## tetragonal Ga₄GeSb₂Te in I4̄2m
r²SCAN+rVV10 results
shear modulus G: 34.0 GPa
elastic modulus: 84.8 GPa
Poisson's ratio: 0.25
theoretical density: 5.49 g cm⁻³
bulk modulus: 55.4 GPa
universal anisotropy index (5G_V/GR + KV/KR − 6): 0.43

## tetragonal FeGeMoO₆ in P4₂nm
r²SCAN+U results
shear modulus G: 120 GPa
elastic modulus: 309 GPa
Poisson's ratio: 0.29
theoretical density: 5.74 g cm⁻³
bulk modulus: 239 GPa
universal anisotropy index (5G_V/GR + KV/KR − 6): 0.92

## orthorhombic Sc₅IrAu₂ in Pbam
r²SCAN results
shear modulus G: 32.7 GPa
elastic modulus: 87.7 GPa
Poisson's ratio: 0.34
theoretical density: 8.32 g cm⁻³
bulk modulus: 86.1 GPa
universal anisotropy index (5G_V/GR + KV/KR − 6): 1.0

## hexagonal ZrCo₆As₄ in P6̄m2
r²SCAN results
shear modulus G: 80.0 GPa
elastic modulus: 207 GPa
Poisson's ratio: 0.30
theoretical density: 8.65 g cm⁻³
bulk modulus: 169 GPa
universal anisotropy index (5G_V/GR + KV/KR − 6): 0.10

## Zr2TiAu in Ama2
r²SCAN results
shear modulus G: 59.2 GPa
elastic modulus: 154 GPa
Poisson's ratio: 0.30
theoretical density: 9.08 g cm⁻³
bulk modulus: 126 GPa
universal anisotropy index (5G_V/GR + KV/KR − 6): 0.23

## LaRhPdAu in Pmmm
r²SCAN results
shear modulus G: 44.4 GPa
elastic modulus: 119 GPa
Poisson's ratio: 0.34
theoretical density: 12 g cm⁻³
bulk modulus: 125 GPa
universal anisotropy index (5G_V/GR + KV/KR − 6): 0.15

## tetragonal TiGeSb in P4/nmm
r²SCAN results
shear modulus G: 85.2 GPa
elastic modulus: 202 GPa
Poisson's ratio: 0.19
theoretical density: 7.13 g cm⁻³
bulk modulus: 107 GPa
universal anisotropy index (5G_V/GR + KV/KR − 6): 0.12

## Nb2SeS3 in P3m1
r²SCAN+rVV10 results
shear modulus G: 30.1 GPa
elastic modulus: 75.3 GPa
Poisson's ratio: 0.25
theoretical density: 4.94 g cm⁻³
bulk modulus: 37.3 GPa
universal anisotropy index (5G_V/GR + KV/KR − 6): 4.1

## half-Heusler YNiBi in F4̄3m
r²SCAN results
shear modulus G: 54.6 GPa
elastic modulus: 136 GPa
Poisson's ratio: 0.24
theoretical density: 8.83 g cm⁻³
bulk modulus: 87.7 GPa
universal anisotropy index (5G_V/GR + KV/KR − 6): 0.22

## C2H6BaN8O4 in C2/c
r²SCAN+rVV10 results
shear modulus G: 16.9 GPa
elastic modulus: 44.1 GPa
Poisson's ratio: 0.31
theoretical density: 2.74 g cm⁻³
bulk modulus: 35.9 GPa
universal anisotropy index (5G_V/GR + KV/KR − 6): 1.5

## orthorhombic LaCu₂Zn₅ in Immm
r²SCAN results
shear modulus G: 27.3 GPa
elastic modulus: 74.0 GPa
Poisson's ratio: 0.36
theoretical density: 7.32 g cm⁻³
bulk modulus: 85.3 GPa
universal anisotropy index (5G_V/GR + KV/KR − 6): 1.2

## monoclinic Ag₂HgGeTeS₃ in Cm
r²SCAN+rVV10 results
shear modulus G: 14.8 GPa
elastic modulus: 40.4 GPa
Poisson's ratio: 0.36
theoretical density: 6.06 g cm⁻³
bulk modulus: 48.4 GPa
universal anisotropy index (5G_V/GR + KV/KR − 6): 1.1

## monoclinic Zn₃TeSe₂ in Cc
r²SCAN+rVV10 results
shear modulus G: 28.1 GPa
elastic modulus: 73.2 GPa
Poisson's ratio: 0.30
theoretical density: 5.50 g cm⁻³
bulk modulus: 61.8 GPa
universal anisotropy index (5G_V/GR + KV/KR − 6): 0.81

## monoclinic Hf₂O(AsO₄)₂ in C2/m
r²SCAN results
shear modulus G: 45.3 GPa
elastic modulus: 115 GPa
Poisson's ratio: 0.27
theoretical density: 5.93 g cm⁻³
bulk modulus: 65.2 GPa
universal anisotropy index (5G_V/GR + KV/KR − 6): 2.6

## CaMgPt2Si2 in P-3m1
r²SCAN results
shear modulus G: 45.8 GPa
elastic modulus: 120 GPa
Poisson's ratio: 0.31
theoretical density: 7.83 g cm⁻³
bulk modulus: 94.8 GPa
universal anisotropy index (5G_V/GR + KV/KR − 6): 0.83

## cubic AgCo₂S₄ in Fd3̄m
r²SCAN results
shear modulus G: 30.1 GPa
elastic modulus: 82.8 GPa
Poisson's ratio: 0.38
theoretical density: 5.14 g cm⁻³
bulk modulus: 111 GPa
universal anisotropy index (5G_V/GR + KV/KR − 6): 0.01

## orthorhombic Ni₃Sn in Pmmn
r²SCAN results
shear modulus G: 66.6 GPa
elastic modulus: 179 GPa
Poisson's ratio: 0.34
theoretical density: 9.76 g cm⁻³
bulk modulus: 188 GPa
universal anisotropy index (5G_V/GR + KV/KR − 6): 0.27

## cubic TaNi₃Se₄ in P4̄3m
r²SCAN results
shear modulus G: 18.7 GPa
elastic modulus: 49.2 GPa
Poisson's ratio: 0.31
theoretical density: 6.65 g cm⁻³
bulk modulus: 44.3 GPa
universal anisotropy index (5G_V/GR + KV/KR − 6): 0.85

## MnTiV4O12 in C2
r²SCAN+U results
shear modulus G: 32.9 GPa
elastic modulus: 81.6 GPa
Poisson's ratio: 0.24
theoretical density: 3.33 g cm⁻³
bulk modulus: 48.4 GPa
universal anisotropy index (5G_V/GR + KV/KR − 6): 1.1

## Ta4Nb4W in I4/mmm
r²SCAN results
shear modulus G: 55.5 GPa
elastic modulus: 152 GPa
Poisson's ratio: 0.37
theoretical density: 13.3 g cm⁻³
bulk modulus: 201 GPa
universal anisotropy index (5G_V/GR + KV/KR − 6): 0.40

## trigonal Sc₄Ga₂CN in P3̄m1
r²SCAN results
shear modulus G: 73.0 GPa
elastic modulus: 178 GPa
Poisson's ratio: 0.22
theoretical density: 4.36 g cm⁻³
bulk modulus: 106 GPa
universal anisotropy index (5G_V/GR + KV/KR − 6): 0.03

## tetragonal PdAuAl₄ in P4/mmm
r²SCAN results
shear modulus G: 41.4 GPa
elastic modulus: 111 GPa
Poisson's ratio: 0.34
theoretical density: 6.45 g cm⁻³
bulk modulus: 118 GPa
universal anisotropy index (5G_V/GR + KV/KR − 6): 0.22

## monoclinic Ag₂PdP₂O₇ in C2/c
r²SCAN results
shear modulus G: 11.5 GPa
elastic modulus: 32.6 GPa
Poisson's ratio: 0.42
theoretical density: 4.95 g cm⁻³
bulk modulus: 52.1 GPa
universal anisotropy index (5G_V/GR + KV/KR − 6): 10

## HfZnGa2 in P4/mmm
r²SCAN results
shear modulus G: 71.6 GPa
elastic modulus: 178 GPa
Poisson's ratio: 0.24
theoretical density: 9.84 g cm⁻³
bulk modulus: 116 GPa
universal anisotropy index (5G_V/GR + KV/KR − 6): 0.03

## tetragonal ScPd₅Zn₂ in I4/mmm
r²SCAN results
shear modulus G: 59.5 GPa
elastic modulus: 159 GPa
Poisson's ratio: 0.33
theoretical density: 9.89 g cm⁻³
bulk modulus: 159 GPa
universal anisotropy index (5G_V/GR + KV/KR − 6): 0.70

## tetragonal Ag₃Zn in P4/mmm
r²SCAN results
shear modulus G: 27.5 GPa
elastic modulus: 75.9 GPa
Poisson's ratio: 0.38
theoretical density: 9.84 g cm⁻³
bulk modulus: 105 GPa
universal anisotropy index (5G_V/GR + KV/KR − 6): 3.0

## orthorhombic Co₁₃Ga₃ in Amm2
r²SCAN results
shear modulus G: 79.1 GPa
elastic modulus: 208 GPa
Poisson's ratio: 0.31
theoretical density: 8.92 g cm⁻³
bulk modulus: 185 GPa
universal anisotropy index (5G_V/GR + KV/KR − 6): 2.8

## tetragonal Y₂NiPt₃Si₄ in P4̄m2
r²SCAN results
shear modulus G: 55.3 GPa
elastic modulus: 149 GPa
Poisson's ratio: 0.35
theoretical density: 9.31 g cm⁻³
bulk modulus: 162 GPa
universal anisotropy index (5G_V/GR + KV/KR − 6): 0.58

## monoclinic Y₈MgC₄ in C2/m
r²SCAN results
shear modulus G: 32.9 GPa
elastic modulus: 84.9 GPa
Poisson's ratio: 0.29
theoretical density: 4.42 g cm⁻³
bulk modulus: 66.6 GPa
universal anisotropy index (5G_V/GR + KV/KR − 6): 1.1

## cubic Mg₆In₂N in Fm3̄m
r²SCAN results
shear modulus G: 23.4 GPa
elastic modulus: 61.5 GPa
Poisson's ratio: 0.31
theoretical density: 3.75 g cm⁻³
bulk modulus: 55.3 GPa
universal anisotropy index (5G_V/GR + KV/KR − 6): 2.7

## triclinic Ca₃SiO₄Br₂ in P1̄
r²SCAN results
shear modulus G: 18.2 GPa
elastic modulus: 49.1 GPa
Poisson's ratio: 0.35
theoretical density: 3.45 g cm⁻³
bulk modulus: 52.8 GPa
universal anisotropy index (5G_V/GR + KV/KR − 6): 1.8

## monoclinic Sr₂Sb₂S₅ in P2₁/c
r²SCAN+rVV10 results
shear modulus G: 16.2 GPa
elastic modulus: 41.3 GPa
Poisson's ratio: 0.28
theoretical density: 3.82 g cm⁻³
bulk modulus: 30.3 GPa
universal anisotropy index (5G_V/GR + KV/KR − 6): 0.87